Simulation summary

Calculations on rhombohedral BaSr₂Ca₃As₆ in R32 with HSE06 yield a volumetric mass density of 4.107 g/cm³, a mean nearest-neighbor separation of 2.833 angstrom, an a of 8.180 angstrom, a lattice parameter c of 18.47 angstrom, an average distance from Ba to its 6 nearest neighbors of 3.303 angstrom and an average distance from Sr to its 6 nearest neighbors of 3.254 angstrom.

Calculations on orthorhombic Ba₄SeTe₃ in Cmmm with WC yield a calculated energy gap of 1.4 eV.

With BEEF-vdW, we obtain for Ta5MoN6 in P-62m a formation energy of -0.9 eV/atom.

With PBEsol, we obtain for tetragonal TiZn₂Si in P4/mmm (-2% equibiaxial strain in (001)) a near-Fermi-level density of states (DOS, window half-width ≈ 0.2 eV) of 0.332 states/eV per atom, a mean magnitude of the group velocity on the Fermi surface of 5.889 10⁵ m/s, a strain energy per atom of 10.51 meV atom⁻¹ and an average in-plane stress (σxx + σyy)/2 (tensile > 0) of -6.097 GPa.

Calculations on cubic AuZn₃ in Pm3̄m with PET-OMat-S (machine-learned potential) yield a VRH shear modulus G of 12.88 GPa, a VRH-averaged elastic modulus E of 36.88 GPa, a stiffness matrix element C11 of 106.4 GPa, a stiffness matrix element C12 of 82.31 GPa, a stiffness matrix element C44 of 13.45 GPa and a Poisson's ratio (Voigt–Reuss–Hill average) of 0.432.

Calculations on monoclinic LiTeO₃F in C2/m with rVV10 yield a VRH shear modulus G of 11.10 GPa, a VRH-averaged elastic modulus E of 28.50 GPa and a Poisson's ratio (Voigt–Reuss–Hill average) of 0.284.

With PET-OMAD-S (machine-learned potential), we obtain for Sr2PtGe in Amm2 a lowest ω_opt(Γ) (< 0 if imaginary) of 50.69 cm-1.

With PET-MAD-S 1.6 (machine-learned potential), we obtain for tetragonal Pd₄CuAl₃ in P4/mmm a VRH shear modulus G of 40.81 GPa, a VRH-averaged elastic modulus E of 111.9 GPa, a stiffness matrix element C11 of 159.9 GPa, a stiffness matrix element C12 of 145.3 GPa, a stiffness matrix element C13 of 130.1 GPa and a stiffness matrix element C33 of 175.8 GPa.

Calculations on Sc2InGaN4 in R-3m with PET-OMAD-S (machine-learned potential) yield a VRH shear modulus G of 88.26 GPa, a VRH-averaged elastic modulus E of 230.4 GPa, a stiffness matrix element C11 of 361.8 GPa, a stiffness matrix element C12 of 140.6 GPa, a stiffness matrix element C13 of 100.3 GPa and a stiffness matrix element C33 of 368.0 GPa.

Calculations on monoclinic RbCdIrBr₄Cl₂ in C2 (+3.6% equibiaxial strain in (100)) with r²SCAN yield a longest Rb–neighbour distance in the first coordination sphere of 3.807 angstrom.

With r²SCAN, we obtain for hexagonal CoGe₂ in P6̄2m (remark: doubtful) a spin polarisation of the electronic states near the Fermi level of -44.34 %.

Calculations on BaLaN4 in C2 with SCAN+rVV10 yield a calculated energy gap of 0.0 eV.